With SevenNet-l3i5 (machine-learned potential), we obtain for distorted 1T-NbTe2 (+2.25% uniaxial strain along [010]) an E_strained − E_unstrained of 1.938 meV/atom and a uniaxial stress σ (positive in tension) of 0.969 GPa.
With PET-OMat-S (machine-learned potential), we obtain for tetragonal Ni12AlSi3 (P4/mmm) (+4.5% uniaxial strain along [001], other dimensions held) an E_strained − E_unstrained of 19.49 meV/atom and a uniaxial stress σ (positive in tension) of 12.23 GPa.
Calculations on trigonal MgPbSnTe3 (P3m1) (+1.5% uniaxial strain along [0001]) with PET-OMat-S (machine-learned potential) yield an E_strained − E_unstrained of 0.856 meV/atom and a uniaxial stress σ (positive in tension) of 0.577 GPa.
Calculations on elpasolite Cs2NaYBr6 (+1.6% biaxial strain in the (001) plane, other dimensions held) with BLYP yield an E_strained − E_unstrained of 2.432 meV/atom and an average in-plane stress (tensile positive) of 0.590 GPa.
With MS-B86bl, we obtain for trigonal InAl3Sb3As (P3m1) (+2% biaxial strain in the (11-20) plane) an E_strained − E_unstrained of 7.465 meV/atom and an average in-plane stress (tensile positive) of 2.047 GPa.
With r2SCAN+D3(BJ), we obtain for monoclinic HgTcF6 (C2/m) (+2.25% shear strain between [001] and [010]) an E_strained − E_unstrained of -0.120 meV/atom and a shear stress of -0.041 GPa.
With GFN1-xTB (tight binding), we obtain for anti-rutile Ti2N (-1.2% biaxial strain in the (110) plane) an E_strained − E_unstrained of 1.989 meV/atom and an average in-plane stress (tensile positive) of -2.306 GPa.
Calculations on Co4CuSe8 (F-43m) (+1% biaxial strain in the (111) plane) with PET-OMat-S (machine-learned potential) yield an E_strained − E_unstrained of 0.973 meV/atom and an average in-plane stress (tensile positive) of 0.822 GPa.
Calculations on orthorhombic ScAgHfS4 (Imma) (-3% uniaxial strain along [010]) with r²SCAN yield an E_strained − E_unstrained of 4.236 meV/atom and a uniaxial stress σ (positive in tension) of -2.035 GPa.
Calculations on Ba2CrNbO6 (Fm-3m) (+1.6% uniaxial strain along [111], other dimensions held) with PET-OMat-S (machine-learned potential) (remark: not the ground state) yield an E_strained − E_unstrained of 2.994 meV/atom and a uniaxial stress σ (positive in tension) of 4.308 GPa.
With GFN1-xTB (tight binding), we obtain for rhombohedral GeBi6Te10 (R-3m) (-1.2% biaxial strain in the (0001) plane) an E_strained − E_unstrained of 1.284 meV/atom and an average in-plane stress (tensile positive) of -0.592 GPa.
Calculations on VO2(R) (-2.25% uniaxial strain along [110], other dimensions held) with MACE-MPA-0 (machine-learned potential) yield an E_strained − E_unstrained of 6.440 meV/atom and a uniaxial stress σ (positive in tension) of -9.133 GPa.
Calculations on tetragonal TaAs (I41md) (-1% uniaxial strain along [100]) with optPBE-vdW yield an E_strained − E_unstrained of 0.866 meV/atom and a uniaxial stress σ (positive in tension) of -1.484 GPa.
With PET-OMAD-S (machine-learned potential), we obtain for orthorhombic YSc3In2N6 (Amm2) (-3.6% biaxial strain in the (001) plane) an E_strained − E_unstrained of 36.86 meV/atom and an average in-plane stress (tensile positive) of -13.53 GPa.
With r²SCAN, we obtain for a freestanding sheet of Bi2O2ClBr (-1% biaxial strain in its plane) an E_strained − E_unstrained of 2.503 meV/atom and a mean in-plane 2D stress (positive = tensile) of -1.397 N/m.
Calculations on 21H-SiC (P3m1) (+1% biaxial strain in the (0001) plane) with r2SCAN+D3(BJ) yield an E_strained − E_unstrained of 3.958 meV/atom and an average in-plane stress (tensile positive) of 6.078 GPa.